Computed values

Calculations on the (331) surface of TmFePd6 (space group Fm-3m) with r²SCAN yield a specific surface energy of 1.70 J m⁻².

With the RPA on the volume (on PBEsol's orbitals), we obtain for LiNa5B6O12 (space group C2) a RPA equilibrium volume of 8.28 Å^3/atom.

With r²SCAN, we obtain for Na3BP2O8 (space group C2/c) a ΔHf of -2.47 eV atom⁻¹.

Calculations on NiCu2O2 (space group C2/c) with r2SCAN+U yield a bulk modulus of 82 GPa.

With r2SCAN+rVV10, we obtain for the (310) surface of InGa3As4 (space group P-43m) a specific surface energy of 0.93 J m⁻².

With r²SCAN, we obtain for VMg5O6 (space group C2/m) a D_calc of 3.94 g/cm^3, a ΔE vs. competing phases of 21 meV per atom and a crystal binding energy relative to isolated atoms of 5.36 eV atom⁻¹.

Calculations on Mo3S7 (space group C2) with r2SCAN+rVV10 yield a ΔHf of -0.88 eV atom⁻¹.

Calculations on Cu3InO6 (space group C2/m) with r²SCAN yield a ΔHf of -0.90 eV atom⁻¹.

Calculations on Sc2LiO3 (space group Cmcm) with derived from the RPA on formation and cohesion (on r2SCAN's orbitals) yield a RPA-calculated energy of formation per atom of oxygen of -6.38 eV.

Calculations on ZrZnBa2S5 (space group Pnma) with r²SCAN yield an average volume per atom of 25.3 Å^3/atom.

With r2SCAN fit to orders, we obtain for Cr8CoCd3S16 (space group P63mc) (transition: Curie) a TC^MFA (total-energy mapping) of 531 K, a paramagnetic Curie temperature θp by total-energy mapping of magnetic orders of 1 K, a magnon bandwidth W from a fit to the energies of magnetic configurations of 149 meV and a spin wave stiffness coefficient from exchange constants fitted to spin configurations of 195 meV Å².

With r2SCAN+rVV10, we obtain for FeTe4 (space group C2/m) a net magnetic moment μ of 0.40 μB per atom.

With r²SCAN, we obtain for potassium aurate (KAuO2) (space group Cmce) a modulus of elasticity in shear of 23 GPa and a tensile modulus of 60 GPa.

With r²SCAN, we obtain for BeMg4Si5F30 (space group P1) a D_calc of 3.07 g/cm^3, a ΔE vs. competing phases of 26 meV per atom and a crystal binding energy relative to isolated atoms of 5.06 eV atom⁻¹.

With diffusion Monte Carlo on cohesion (with LDA's fixed nodes), we obtain for Cd2SrTe2O7 (space group C2) a DMC cohesive energy of 3.74 eV atom⁻¹.

Calculations on anatase TiO2 (space group I41/amd) with r2SCAN+U yield a ΔHf of -3.30 eV atom⁻¹. As measured, it has a formation enthalpy of -939.7 kJ/mol (anatase, 298 K).